Relaxed structures from a DFT study of SiH3SiH2 adsorbed on Si-terminated TaSi2(10-12) precovered with 11.8 Si per nm²

They can include metastable forms and reference structures, such as a clean host or a free molecule. Learned potentials proposed many of the starting structures, and made any amorphous part.

A slab (H5Si80Ta27), relaxed in rev-vdW-DF2 with the first 45 atoms held:
112
Lattice="14.3049 0 0 -4.6427 10.6756 0 0 0 27.5" pbc="T T F"
Si 10.787 1.638 6
Si 6.519 2.264 6.038
Si -0.298 5.197 6
Si 9.74 5.822 6.038
Si 2.923 8.755 6
Si -1.344 9.381 6.038
Si 13.721 0.529 6.488
Si 2.636 4.087 6.488
Si 5.857 7.646 6.488
Ta 8.317 0.564 6.88
Si 4.068 1.101 6.86
Ta 11.538 4.123 6.88
Si 7.289 4.66 6.86
Ta 0.454 7.681 6.88
Si 10.509 8.218 6.86
Ta 0.257 3.004 7.31
Ta 3.478 6.563 7.31
Ta 6.698 10.121 7.31
Ta 1.67 0.107 7.74
Ta 4.891 3.665 7.74
Ta 8.112 7.224 7.74
Si 9.069 3.049 7.759
Si -2.015 6.607 7.759
Si 1.205 10.166 7.759
Si 12.182 1.921 8.132
Si 1.098 5.48 8.132
Si 4.319 9.038 8.132
Si 6.761 2.045 8.581
Si 2.493 2.671 8.62
Si 9.981 5.604 8.581
Si 5.714 6.229 8.62
Si -1.103 9.162 8.581
Si 8.935 9.788 8.62
Si 9.695 0.936 9.069
Si -1.389 4.494 9.069
Si 1.831 8.053 9.069
Si 0.042 1.508 9.442
Si 3.263 5.067 9.442
Si 6.483 8.625 9.442
Ta 4.291 0.971 9.461
Ta 7.512 4.53 9.461
Ta 10.733 8.088 9.461
Ta 10.536 3.411 9.891
Ta -0.548 6.97 9.891
Ta 2.672 10.528 9.891
Si 5.049 3.462 10.303
Si 8.242 7.006 10.283
Ta 4.08 7.639 10.338
Si -2.829 10.556 10.284
Ta 11.938 0.519 10.357
Ta 0.862 4.083 10.358
Si 8.186 2.293 10.716
Si 11.39 5.866 10.667
Si 0.301 9.412 10.7
Si 5.971 6.023 11.133
Si 9.189 9.602 11.137
Si 2.751 2.476 11.153
Si 12.788 3.104 11.192
Si 4.902 10.145 11.178
Si 1.688 6.65 11.291
Si 5.674 1.35 11.642
Si 8.898 4.882 11.632
Si -2.15 8.415 11.659
Ta 3.545 4.948 12.034
Ta 0.313 1.397 12.052
Si 10.372 1.938 12.149
Si -0.742 5.495 12.121
Ta 6.769 8.495 12.103
Si 2.448 9.023 12.098
Ta 9.722 7.373 12.321
Ta 3.223 0.223 12.365
Ta 6.521 3.803 12.404
Ta 11.105 4.499 12.845
Ta 7.844 0.894 12.939
Si 4.266 7.391 12.945
Si 12.136 0.292 13.019
Si 1.189 3.871 12.986
Ta 0.055 8.043 12.955
Si 4.204 2.648 13.245
Si -3.679 9.721 13.239
Si 7.433 6.183 13.286
Si 12.865 2.649 13.642
Si 5.288 10.212 13.648
Si 0.869 10.452 13.606
Si 8.938 3.266 13.674
Si -2.449 6.877 13.699
Si 1.893 1.66 14.189
Si 5.205 5.27 14.16
Si 8.507 8.69 14.344
Si 2.464 5.706 14.479
Si 0.119 5.775 14.466
Si 2.403 8.086 14.454
Si 9.365 6.347 14.731
Si 6.03 7.671 14.72
Si 13.909 0.485 14.787
Si 6.896 2.982 14.836
Si -1.245 9.815 14.783
Si -1.754 4.359 15.185
Si 6.763 0.754 15.437
Si 3.818 9.805 15.505
Si 3.712 2.416 15.559
Si 10.138 4.268 15.581
Si -1.25 7.592 15.569
Si 3.881 4.692 16.046
Si 4.631 0.399 16.485
H 7.523 5.925 17.247
H 4.178 7.174 17.955
Si 4.479 5.711 18.066
H 7.02 3.852 18.417
Si 6.771 5.325 18.391
H 3.656 5.13 19.172
H 7.251 5.929 19.67

A slab (H5Si80Ta27), relaxed in rev-vdW-DF2 with the first 45 atoms held:
112
Lattice="14.3049 0 0 -4.6427 10.6756 0 0 0 27.5" pbc="T T F"
Si 10.787 1.638 6
Si 6.519 2.264 6.038
Si -0.298 5.197 6
Si 9.74 5.822 6.038
Si 2.923 8.755 6
Si -1.344 9.381 6.038
Si 13.721 0.529 6.488
Si 2.636 4.087 6.488
Si 5.857 7.646 6.488
Ta 8.317 0.564 6.88
Si 4.068 1.101 6.86
Ta 11.538 4.123 6.88
Si 7.289 4.66 6.86
Ta 0.454 7.681 6.88
Si 10.509 8.218 6.86
Ta 0.257 3.004 7.31
Ta 3.478 6.563 7.31
Ta 6.698 10.121 7.31
Ta 1.67 0.107 7.74
Ta 4.891 3.665 7.74
Ta 8.112 7.224 7.74
Si 9.069 3.049 7.759
Si -2.015 6.607 7.759
Si 1.205 10.166 7.759
Si 12.182 1.921 8.132
Si 1.098 5.48 8.132
Si 4.319 9.038 8.132
Si 6.761 2.045 8.581
Si 2.493 2.671 8.62
Si 9.981 5.604 8.581
Si 5.714 6.229 8.62
Si -1.103 9.162 8.581
Si 8.935 9.788 8.62
Si 9.695 0.936 9.069
Si -1.389 4.494 9.069
Si 1.831 8.053 9.069
Si 0.042 1.508 9.442
Si 3.263 5.067 9.442
Si 6.483 8.625 9.442
Ta 4.291 0.971 9.461
Ta 7.512 4.53 9.461
Ta 10.733 8.088 9.461
Ta 10.536 3.411 9.891
Ta -0.548 6.97 9.891
Ta 2.672 10.528 9.891
Si 5.049 3.462 10.303
Si 8.242 7.006 10.283
Ta 4.08 7.639 10.338
Si -2.829 10.556 10.284
Ta 11.938 0.519 10.357
Ta 0.862 4.083 10.358
Si 8.186 2.293 10.716
Si 11.39 5.865 10.667
Si 0.301 9.412 10.7
Si 5.971 6.023 11.133
Si 9.189 9.602 11.137
Si 2.751 2.476 11.153
Si 12.788 3.104 11.192
Si 4.902 10.145 11.178
Si 1.688 6.65 11.291
Si 5.674 1.35 11.642
Si 8.899 4.882 11.632
Si -2.15 8.415 11.659
Ta 3.545 4.948 12.034
Ta 0.313 1.397 12.052
Si 10.372 1.938 12.149
Si -0.742 5.495 12.121
Ta 6.769 8.495 12.103
Si 2.448 9.022 12.098
Ta 9.722 7.373 12.321
Ta 3.224 0.223 12.365
Ta 6.521 3.803 12.403
Ta 11.105 4.499 12.845
Ta 7.844 0.894 12.938
Si 4.266 7.391 12.945
Si 12.136 0.292 13.019
Si 1.19 3.871 12.986
Ta 0.055 8.043 12.955
Si 4.204 2.648 13.245
Si -3.679 9.721 13.239
Si 7.433 6.183 13.286
Si 12.865 2.648 13.642
Si 5.288 10.212 13.648
Si 0.869 10.452 13.605
Si 8.938 3.266 13.674
Si -2.448 6.877 13.699
Si 1.894 1.66 14.189
Si 5.205 5.269 14.16
Si 8.507 8.69 14.344
Si 2.465 5.707 14.479
Si 0.119 5.775 14.466
Si 2.403 8.087 14.454
Si 9.366 6.346 14.73
Si 6.03 7.671 14.72
Si 13.909 0.485 14.787
Si 6.896 2.981 14.835
Si -1.245 9.815 14.783
Si -1.753 4.358 15.185
Si 6.763 0.753 15.438
Si 3.819 9.805 15.505
Si 3.713 2.416 15.558
Si 10.139 4.268 15.581
Si -1.249 7.592 15.569
Si 3.882 4.691 16.047
Si 4.631 0.399 16.485
H 7.53 5.897 17.216
H 4.201 7.162 17.971
Si 4.496 5.697 18.068
H 7.028 3.82 18.378
Si 6.788 5.294 18.365
H 3.681 5.111 19.177
H 7.29 5.887 19.642

A slab (H5Si80Ta27), relaxed in rev-vdW-DF2 with the first 45 atoms held:
112
Lattice="14.3049 0 0 -4.6427 10.6756 0 0 0 27.5" pbc="T T F"
Si 10.787 1.638 6
Si 6.519 2.264 6.038
Si -0.298 5.197 6
Si 9.74 5.822 6.038
Si 2.923 8.755 6
Si -1.344 9.381 6.038
Si 13.721 0.529 6.488
Si 2.636 4.087 6.488
Si 5.857 7.646 6.488
Ta 8.317 0.564 6.88
Si 4.068 1.101 6.86
Ta 11.538 4.123 6.88
Si 7.289 4.66 6.86
Ta 0.454 7.681 6.88
Si 10.509 8.218 6.86
Ta 0.257 3.004 7.31
Ta 3.478 6.563 7.31
Ta 6.698 10.121 7.31
Ta 1.67 0.107 7.74
Ta 4.891 3.665 7.74
Ta 8.112 7.224 7.74
Si 9.069 3.049 7.759
Si -2.015 6.607 7.759
Si 1.205 10.166 7.759
Si 12.182 1.921 8.132
Si 1.098 5.48 8.132
Si 4.319 9.038 8.132
Si 6.761 2.045 8.581
Si 2.493 2.671 8.62
Si 9.981 5.604 8.581
Si 5.714 6.229 8.62
Si -1.103 9.162 8.581
Si 8.935 9.788 8.62
Si 9.695 0.936 9.069
Si -1.389 4.494 9.069
Si 1.831 8.053 9.069
Si 0.042 1.508 9.442
Si 3.263 5.067 9.442
Si 6.483 8.625 9.442
Ta 4.291 0.971 9.461
Ta 7.512 4.53 9.461
Ta 10.733 8.088 9.461
Ta 10.536 3.411 9.891
Ta -0.548 6.97 9.891
Ta 2.672 10.528 9.891
Si 5.049 3.462 10.303
Si 8.242 7.006 10.283
Ta 4.08 7.639 10.338
Si -2.829 10.556 10.284
Ta 11.938 0.519 10.357
Ta 0.862 4.083 10.358
Si 8.186 2.293 10.716
Si 11.39 5.866 10.667
Si 0.301 9.412 10.7
Si 5.971 6.023 11.133
Si 9.189 9.602 11.137
Si 2.751 2.476 11.153
Si 12.788 3.104 11.192
Si 4.903 10.145 11.178
Si 1.688 6.65 11.291
Si 5.674 1.35 11.642
Si 8.898 4.882 11.632
Si -2.15 8.415 11.659
Ta 3.545 4.948 12.033
Ta 0.313 1.397 12.053
Si 10.372 1.938 12.149
Si -0.742 5.495 12.121
Ta 6.769 8.495 12.104
Si 2.448 9.022 12.099
Ta 9.722 7.373 12.321
Ta 3.224 0.223 12.365
Ta 6.521 3.804 12.404
Ta 11.105 4.499 12.845
Ta 7.844 0.894 12.938
Si 4.267 7.391 12.944
Si 12.134 0.291 13.019
Si 1.19 3.87 12.986
Ta 0.055 8.043 12.954
Si 4.204 2.648 13.245
Si -3.678 9.721 13.239
Si 7.433 6.183 13.286
Si 12.865 2.648 13.642
Si 5.286 10.21 13.649
Si 0.869 10.451 13.605
Si 8.938 3.266 13.674
Si -2.449 6.877 13.698
Si 1.894 1.66 14.19
Si 5.204 5.271 14.159
Si 8.507 8.689 14.345
Si 2.465 5.704 14.479
Si 0.119 5.774 14.465
Si 2.403 8.084 14.454
Si 9.366 6.346 14.73
Si 6.031 7.672 14.721
Si 13.908 0.484 14.786
Si 6.895 2.977 14.834
Si -1.245 9.815 14.783
Si -1.753 4.358 15.185
Si 6.766 0.749 15.437
Si 3.82 9.799 15.509
Si 3.716 2.414 15.558
Si 10.138 4.268 15.581
Si -1.25 7.592 15.569
Si 3.883 4.689 16.047
Si 4.633 0.396 16.485
H 7.526 5.897 17.212
H 4.193 7.168 17.959
Si 4.492 5.704 18.066
H 7.026 3.835 18.402
Si 6.784 5.309 18.369
H 3.676 5.122 19.177
H 7.285 5.918 19.638

A slab (H5Si80Ta27), relaxed in rev-vdW-DF2 with the first 45 atoms held:
112
Lattice="14.3049 0 0 -4.6427 10.6756 0 0 0 27.5" pbc="T T F"
Si 10.787 1.638 6
Si 6.519 2.264 6.038
Si -0.298 5.197 6
Si 9.74 5.822 6.038
Si 2.923 8.755 6
Si -1.344 9.381 6.038
Si 13.721 0.529 6.488
Si 2.636 4.087 6.488
Si 5.857 7.646 6.488
Ta 8.317 0.564 6.88
Si 4.068 1.101 6.86
Ta 11.538 4.123 6.88
Si 7.289 4.66 6.86
Ta 0.454 7.681 6.88
Si 10.509 8.218 6.86
Ta 0.257 3.004 7.31
Ta 3.478 6.563 7.31
Ta 6.698 10.121 7.31
Ta 1.67 0.107 7.74
Ta 4.891 3.665 7.74
Ta 8.112 7.224 7.74
Si 9.069 3.049 7.759
Si -2.015 6.607 7.759
Si 1.205 10.166 7.759
Si 12.182 1.921 8.132
Si 1.098 5.48 8.132
Si 4.319 9.038 8.132
Si 6.761 2.045 8.581
Si 2.493 2.671 8.62
Si 9.981 5.604 8.581
Si 5.714 6.229 8.62
Si -1.103 9.162 8.581
Si 8.935 9.788 8.62
Si 9.695 0.936 9.069
Si -1.389 4.494 9.069
Si 1.831 8.053 9.069
Si 0.042 1.508 9.442
Si 3.263 5.067 9.442
Si 6.483 8.625 9.442
Ta 4.291 0.971 9.461
Ta 7.512 4.53 9.461
Ta 10.733 8.088 9.461
Ta 10.536 3.411 9.891
Ta -0.548 6.97 9.891
Ta 2.672 10.528 9.891
Si 5.05 3.461 10.304
Si 8.243 7.006 10.282
Ta 4.081 7.638 10.334
Si -2.829 10.557 10.284
Ta 11.937 0.519 10.358
Ta 0.862 4.083 10.359
Si 8.185 2.293 10.717
Si 11.39 5.865 10.667
Si 0.299 9.412 10.701
Si 5.972 6.022 11.132
Si 9.19 9.603 11.136
Si 2.752 2.477 11.153
Si 12.787 3.105 11.192
Si 4.903 10.145 11.178
Si 1.688 6.649 11.289
Si 5.673 1.351 11.643
Si 8.898 4.882 11.631
Si -2.15 8.416 11.659
Ta 3.548 4.949 12.03
Ta 0.312 1.397 12.051
Si 10.372 1.939 12.149
Si -0.742 5.496 12.123
Ta 6.77 8.495 12.102
Si 2.448 9.021 12.097
Ta 9.721 7.373 12.321
Ta 3.222 0.224 12.366
Ta 6.518 3.805 12.409
Ta 11.103 4.5 12.847
Ta 7.843 0.893 12.941
Si 4.271 7.393 12.938
Si 12.135 0.293 13.019
Si 1.188 3.87 12.985
Ta 0.055 8.043 12.957
Si -3.678 9.721 13.24
Si 4.202 2.649 13.251
Si 7.436 6.185 13.282
Si 12.865 2.651 13.642
Si 5.288 10.213 13.649
Si 0.866 10.453 13.604
Si 8.937 3.266 13.671
Si -2.453 6.879 13.698
Si 1.886 1.659 14.186
Si 5.212 5.286 14.16
Si 8.508 8.693 14.342
Si 2.41 8.084 14.443
Si 2.465 5.694 14.459
Si 0.116 5.775 14.466
Si 9.36 6.348 14.735
Si 6.035 7.676 14.719
Si 13.907 0.485 14.787
Si 6.903 2.981 14.841
Si -1.245 9.816 14.786
Si -1.752 4.357 15.191
Si 6.757 0.752 15.439
Si 3.814 9.802 15.503
Si 3.691 2.42 15.562
Si 10.136 4.268 15.582
Si -1.26 7.593 15.569
Si 3.887 4.698 16.038
Si 4.623 0.404 16.489
H 1.769 7.925 17.424
H 5.141 6.845 18.005
Si 4.051 5.824 18.088
H 0.888 5.8 18.204
Si 1.952 6.827 18.425
H 4.373 4.847 19.174
H 1.813 7.397 19.799

A slab (H5Si80Ta27), relaxed in rev-vdW-DF2 with the first 45 atoms held:
112
Lattice="14.3049 0 0 -4.6427 10.6756 0 0 0 27.5" pbc="T T F"
Si 10.787 1.638 6
Si 6.519 2.264 6.038
Si -0.298 5.197 6
Si 9.74 5.822 6.038
Si 2.923 8.755 6
Si -1.344 9.381 6.038
Si 13.721 0.529 6.488
Si 2.636 4.087 6.488
Si 5.857 7.646 6.488
Ta 8.317 0.564 6.88
Si 4.068 1.101 6.86
Ta 11.538 4.123 6.88
Si 7.289 4.66 6.86
Ta 0.454 7.681 6.88
Si 10.509 8.218 6.86
Ta 0.257 3.004 7.31
Ta 3.478 6.563 7.31
Ta 6.698 10.121 7.31
Ta 1.67 0.107 7.74
Ta 4.891 3.665 7.74
Ta 8.112 7.224 7.74
Si 9.069 3.049 7.759
Si -2.015 6.607 7.759
Si 1.205 10.166 7.759
Si 12.182 1.921 8.132
Si 1.098 5.48 8.132
Si 4.319 9.038 8.132
Si 6.761 2.045 8.581
Si 2.493 2.671 8.62
Si 9.981 5.604 8.581
Si 5.714 6.229 8.62
Si -1.103 9.162 8.581
Si 8.935 9.788 8.62
Si 9.695 0.936 9.069
Si -1.389 4.494 9.069
Si 1.831 8.053 9.069
Si 0.042 1.508 9.442
Si 3.263 5.067 9.442
Si 6.483 8.625 9.442
Ta 4.291 0.971 9.461
Ta 7.512 4.53 9.461
Ta 10.733 8.088 9.461
Ta 10.536 3.411 9.891
Ta -0.548 6.97 9.891
Ta 2.672 10.528 9.891
Si 5.047 3.469 10.303
Si 8.243 7.006 10.287
Ta 4.083 7.636 10.334
Si -2.832 10.558 10.284
Ta 11.937 0.521 10.359
Ta 0.86 4.083 10.353
Si 8.181 2.296 10.719
Si 11.39 5.868 10.669
Si 0.303 9.411 10.694
Si 5.971 6.019 11.138
Si 9.188 9.602 11.141
Si 2.749 2.481 11.155
Si 12.787 3.105 11.197
Si 4.903 10.145 11.183
Si 1.69 6.641 11.286
Si 5.679 1.357 11.629
Si 8.892 4.884 11.638
Si -2.155 8.421 11.659
Ta 3.553 4.947 12.025
Ta 0.316 1.405 12.051
Si 10.37 1.94 12.146
Si -0.736 5.497 12.127
Ta 6.77 8.495 12.102
Si 2.469 9.004 12.097
Ta 9.721 7.372 12.334
Ta 3.226 0.231 12.36
Ta 6.514 3.805 12.409
Ta 11.102 4.502 12.845
Ta 7.841 0.883 12.941
Si 4.268 7.367 12.95
Si 12.12 0.295 13.024
Si 1.211 3.896 12.98
Ta 0.056 8.039 12.953
Si 4.203 2.643 13.241
Si -3.684 9.724 13.248
Si 7.404 6.178 13.297
Si 0.89 10.429 13.526
Si 12.866 2.656 13.652
Si 8.942 3.261 13.676
Si -2.436 6.876 13.71
Si 5.274 10.178 13.661
Si 1.87 1.667 14.186
Si 5.151 5.194 14.234
Si 2.379 8.007 14.439
Si 8.493 8.685 14.354
Si 0.201 5.796 14.47
Si 2.564 5.614 14.613
Si 9.354 6.326 14.731
Si 6.016 7.663 14.726
Si -1.295 9.809 14.745
Si 13.898 0.491 14.784
Si 6.923 3.041 14.873
Si -1.733 4.411 15.16
Si 6.787 0.781 15.425
Si 3.586 2.678 15.539
Si 3.776 9.748 15.509
Si 10.165 4.258 15.589
Si -1.219 7.59 15.576
Si 4.551 0.603 16.189
Si 3.994 4.872 16.38
H -3.374 9.721 17.652
H 1.356 1.39 18.289
Si 4.2 0.005 18.426
Si 1.856 0.02 18.623
H 0.13 9.323 18.687
H 4.832 0.99 19.359
H -3.224 10.339 20.005
